Simulation summary

Compound; Space group; Case; Functional; Mean Bi–neighbor distance (3 nearest neighbors) [Å]; Mean Sb–neighbor distance (3 nearest neighbors) [Å]
BiSb; P2/m; superlattice with a 3 + 3 repeat; PBE; 3.070; 2.992